Simulation summary

According to B2GP-PLYP-D3(BJ)//ωB97X-D3(BJ), gaseous Ir(OMe) (name: methoxoiridium) (remark: not checked against measurements; a ground state's spin is unsure; spin-contaminated) has an adiabatic electron affinity (AEA) of 1.26 eV.
According to DFT-r2SCAN, O at the coincidence interface of Mo(110) with Ru(0001) (one solute atom per 1.05 nm², matched at 15:16 surface cells, rotated by 24.7°, Ru strained by 3% and 0.9%) (remark: not checked against measurements; an idealized interface, with no sites tried inside the Ru) has an E_seg at the most stable segregation site, relative to an interstitial site in bulk Mo (negative if bound) of -1.08 eV.
At the RPBE level, C₂H₆ adsorbed on bare TiSi₂(001), Strukturbericht type C54 (associative (non-dissociative) adsorption at 0.64 nm⁻²) (remark: not checked against measurements; the thin slab distorts; the surface is metastable, as it has a lower form) shows an adsorption energy, defined as E(adsorbate/surface) − E(surface) − E(free adsorbate) of -0.02 eV.
At the DFT-r2SCAN level, interstitial O atom in the vicinity of the a-Al₂O₃/a-InGaZnO₄ interface (2.3 Å into the amorphous Al2O3 from interface 1, bonded to 1 Al + 1 In + 1 O at charge +1, bonded to 2 Al + 1 In at charge -2) (remark: one site in one model; includes a wider rearrangement of the stack; the defect moves or rebonds away from this site; not converged with the cell's size; the same calculation in HSE06 missed its lab check) shows an effective correlation energy U (negative for negative-U behavior), charge state 0 of 0.57 eV and an effective correlation energy U (negative for negative-U behavior), charge state -1 of 0.10 eV.
At the DFT-r2SCAN level, an O atom (bonded to 3 In; 3.31 Å from the defect) at interstitial H (charge +1; as a hydroxyl; nearest metals Ga at 2.4 Å, In at 2.7 Å, Ga at 2.8 Å, In at 2.9 Å and In at 3.1 Å) in amorphous In-Ga-O with In:Ga = 1:1 (remark: not checked against measurements; a learned potential made the glass; includes a lasting rearrangement of the glass; without the cell's charged background, about 0.2 eV higher per unit of positive charge; with the core hole its sign may differ) shows an initial-state ΔBE(O 1s) vs. the O mean in the defect-free film of -0.23 eV and a defect-induced initial-state shift in the O 1s binding energy of the same atom of 0.03 eV.
According to r²SCAN-D4//ωB97X-D3(BJ), gaseous GeH3(SiMe3) (name: (trimethylsilyl)germane) (remark: not checked against measurements) has an IP_ad of 8.29 eV.
According to RPBE, Cl substituting for Al at the Σ3 (112)[1-10] symmetric tilt grain boundary in CsCl-type RuAl (one solute atom per 0.87 nm²) (remark: not checked against measurements) has a segregation energy at the most stable site, relative to a substitutional site in bulk RuAl (negative = favorable segregation) of -0.93 eV.
According to LAK on r²SCAN geometries, an O atom (bonded to 3 In and 1 Zn; 2.88 Å from the defect) at an O vacancy holding one H (charge +1; as H on metal; the missing O was bonded to 2 In and 2 Ga; nearest metals Ga at 1.8 Å, Ga at 2.1 Å, In at 2.5 Å, In at 2.5 Å and Zn at 3.2 Å) in In-Ga-Zn oxide (amorphous, 4:2:3 metal atomic ratio) (remark: such values missed their lab check; a learned potential made the glass) has a ¹⁷O NMR quadrupolar coupling parameter C_Q of -1.98 MHz.
At the DFT-HSE06 level, C on Si's site next to a vacancy of Si in 4H-SiC (P63mc) (4H polytype, charge -3, spin 1/2, on the hexagonal site of Si and the quasi-cubic site of Si, about Cs symmetry, nucleus: C with 1 C at 1.69 Å and 3 Si at 1.92 to 1.95 Å, 2.74 Å from the atom with the most spin) shows a smallest-magnitude principal component of the carbon-13 HFC tensor of 19.2 MHz, an intermediate-magnitude principal value of the ¹³C hyperfine tensor of 20.0 MHz, a largest-magnitude principal value of the ¹³C hyperfine tensor of 32.8 MHz and a core-polarization contribution to the ¹³C isotropic hyperfine coupling constant of -4.50 MHz.
According to r²SCAN+rVV10 on rescaled rev-vdW-DF2 geometries, the Sb_Co defect 0.7 Å beneath the Si-terminated (111) surface of CoSi₂ (Sb moves off-site on relaxation) (remark: the same calculation in rev-vdW-DF2 missed its lab check on pure metals; the thin clean slab is slightly more stable with its upper planes slid) has a substitution energy of Sb for Co (Sb referenced to gas-phase SbH₃ minus 3/2 H₂, Co to ferromagnetic bulk Co) of -0.50 eV.
At the transition-state theory on r²SCAN+rVV10 level, the reaction [C4H9S]* + GaMe3 → Me* + [C4H9S]GaMe2 (GaMe3 = trimethylgallium) at a full inhibitor layer of butanethiol (bound by BuSH → C4H9S* + ½ H2; 5.9 per nm²), less one molecule per cell, on pristine Mo(110) (at a gas pressure of 10 Pa, in a 1.54 nm² simulation cell) (remark: not checked against measurements; from a constrained structure, not a true saddle; the top may be a constrained point on the way into the layer; with estimated vibrations) shows a log10 of the net rate per site in s⁻¹ at 150 °C, ignoring competing reactions of -11.3, a log10 of the net rate per site in s⁻¹ at 250 °C, ignoring competing reactions of -9.4 and a log10 of the net rate per site in s⁻¹ at 350 °C, ignoring competing reactions of -8.0.
According to LAK ΔSCF on r²SCAN geometries, a Hf atom (bonded to 5 O at 2.06 to 2.27 Å and 2 W at 3.37 to 3.47 Å; 2.0 Å into the orthorhombic Hf0.5Zr0.5O2 from the electrode's outer plane that the polarization points towards) in a stack of orthorhombic Hf₀.₅Zr₀.₅O₂ sandwiched between W(001) electrodes (remark: atoms' shifts narrowly missed their lab check; one small model of the interface; a final state screened by an electron from the metal, up to 1 eV under the poorly screened one; the oxide's binding energies are probably too high) has a Hf 4f binding-energy shift from gaseous HfF₄ (Fermi-level reference for the solid, vacuum-level reference for the gas) of -9.55 eV.
At the HSE06 ΔSCF on r²SCAN geometries level, a Zn atom (with a share of the trapped electrons; neighbours O at 1.97, 2.01 and 2.11 Å; nearest metal Ga at 2.57 Å; 3.63 Å from the defect) at interstitial H (charge -1; as a hydroxyl; nearest metals Zn at 2.4 Å, Zn at 2.5 Å, In at 2.7 Å, Zn at 2.8 Å and Zn at 3.3 Å) in In-Ga-Zn oxide (amorphous, 1:1:2 metal atomic ratio) (remark: not checked against measurements; a learned potential made the glass; metals trap two of the electrons, and in HSE06 such forms are almost never as stable as charge +1; includes a lasting rearrangement of the glass; without the cell's charged background, about 0.2 eV higher per unit of positive charge) shows a Zn 2p core-level shift (CLS) from the mean Zn binding energy in the pristine film of 0.08 eV.
According to r²SCAN+rVV10, the reaction Hf(NMe2)4 → HfC8H24N4(H)* (in which the surface's O-H bond parts, with what it took from the surface in brackets; Hf(NMe2)4 = tetrakis(dimethylamido)hafnium) at a full inhibitor layer of hexanethiol (bound by HexSH + OH* → C6H13S* + H2O; 4.2 per nm²) on a-HfO₂ with an OH site density of 6.7 sites/nm² (1.19 nm² of surface per supercell) (remark: one patch of a glass that a learned potential made) has a length of the reacting N–H bond in the transition-state structure of 1.61 Å and a length of the reacting O–H bond in the transition-state structure of 1.11 Å.
According to LAK ΔSCF on r²SCAN geometries, an O atom (neighbours Zn at 1.88 Å (which has 4 O), Zn at 1.94 Å (3 O), In at 2.11 Å (5 O), Zn at 2.41 Å (5 O); 3.21 Å from the defect) at an O vacancy (charge 0; the missing O was bonded to 1 Ga and 3 Zn; nearest metals Zn at 1.5 Å, Zn at 1.6 Å, Zn at 1.9 Å, Ga at 2.6 Å and Zn at 3.1 Å) in amorphous In-Ga-Zn oxide (In:Ga:Zn = 1:3:6) (remark: not checked against measurements; a learned potential made the glass; includes a lasting rearrangement of the glass) has an O 1s core-level shift (CLS) from the mean O binding energy in the pristine film of -0.59 eV.
At the DFT-r2SCAN level, an H atom (of a hydroxyl; nearest O at 0.970 and 2.47 Å; its O has Ga at 2.07 Å (which has 5 O), Zn at 2.15 Å (4 O), In at 2.46 Å (5 O)) at interstitial H (charge -1; as a hydroxyl; nearest metals Ga at 2.4 Å, Zn at 2.6 Å, In at 2.8 Å, Zn at 3.3 Å and Zn at 3.4 Å) in amorphous InGaZnO₄ with a low mass density of 4.75 g cm⁻³ (remark: such values missed their lab check, which had only other elements; a learned potential made the glass; metals trap two of the electrons, and in HSE06 such forms are almost never as stable as charge +1; includes a lasting rearrangement of the glass) shows a ²H quadrupole coupling constant C_Q of 0.292 MHz and an electric-field-gradient (EFG) asymmetry η of 0.03.
At the r²SCAN+rVV10 level, B-doped wurtzite GaN with B on 4.17% of cation sites ((0001) film, 0% epitaxial strain, one Ga₄₆B₂N₄₈ SQS supercell) shows a volume per cation site of 22.07 Å³, a unit-cell c/a ratio of 1.629, a mean wurtzite u value of 0.3766 and an average biaxial film stress σf (compressive negative) of 0.0 GPa.
According to r²SCAN+rVV10, an unsupported 5-cation-layer ZrO₂ (1̄11) slab cleaved from the monoclinic P21/c phase (after adsorption of 1 HF per 44 Å² on each of the two surfaces) (remark: not checked against measurements) has a specific surface energy (mean of both faces, relative to the crystal and free HF at 0 K) of 0.60 J/m^2, an energy above the monoclinic bulk (space group P21/c), with HF referenced to the free molecule at 0 K of 165.8 meV per cation and a ΔE_ads per HF vs. the bare slab (exothermic if negative) of -2.116 eV.
At the DFT-r2SCAN level, interstitial H in amorphous Ga-Zn oxide (Ga:Zn = 1:1) (mean over sites, Fermi level at the conduction band minimum, against ½H2) (remark: a learned potential made the glass; not checked against measurements; some of its traps are shallow in r2SCAN, and may ionise in a larger cell) shows a ΔEf (charge -1) of 0.55 eV.
At the ωB97M-V/SMD//B3LYP-D4 level, the second transition state in the aqueous cleavage of the Si-F bond of Si(OSiH3)2(OH)-F (a cluster model of fluorinated SiO2) by acid hydrolysis with H3O⁺ (3 further explicit waters, etchant at 1 mol/L, associative path; at this point: Si-F breaks and H transfer) shows a WBI of the Si–F bond to the leaving group of 0.21, a partial charge on the central Si from IAO population analysis of 1.93 e and a leaving F atom charge (IAO) of -0.53 e.
According to r²SCAN+rVV10, the 180° domain wall on (21-30) in wurtzite LiI (an IDB* with a kink every 2½ cells, whose step moves those kinks, at -3% biaxial strain across the polar axis) (remark: not checked against measurements) has a domain wall energy per unit area of 42.5 mJ/m², an Ea for one-step motion of the whole domain wall, per unit area of 29.1 mJ/m², a critical field for barrierless motion of the entire domain wall at 0 K of 20 MV/cm and a polarisation difference between the two domains separated by the wall of 49.9 μC/cm2.
According to r²SCAN+rVV10, one He atom in bond-switching model of amorphous SiO₂ at normal density (remark: this method missed its lab check on average over such films; the glass is a bond-switching model) has a median percolation barrier for permeation through 5 glass cells, each measured from the free gas of 0.09 eV, an E_top − E_gas for permeation, ZPE included (highest point of the easiest path through the glass above the free-gas level, 5-cell median) of 0.13 eV, a median migration energy Em of 5 model cells (deepest site to the peak of the lowest-barrier path across the glass) of 0.13 eV and a median ZPE-corrected diffusion barrier over 5 cells, from the most stable site to the highest point of the easiest path through the amorphous network of 0.15 eV.
At the ωB97M-V//ωB97X-D3(BJ) level, gaseous ZnCl2(NHMe2) (name: dichloro(dimethylamine)zinc) shows a Zn 4s weight in the excess-electron MO of the relaxed anion of 54 %, a Cl 3p weight in the excess-electron MO of the relaxed anion of 16 %, a contribution from outside the free atoms' occupied shells to the extra electron's orbital in the optimised anion of 22 % and an excess-electron orbital RMS radius (optimised anion) of 2.1 Å.
According to ωB97M-V/C-PCM//B3LYP-D4, the aqueous reaction HF + Si(OH)2(NH2)(OSiH3) → SiF(OH)2(NH2) + SiH3(OH) (undissociated molecules at 1 mol/L in pure water, no explicit solvent) (remark: checked against only a few measurements) has a reaction free energy at 25 °C of -29.8 kJ mol⁻¹.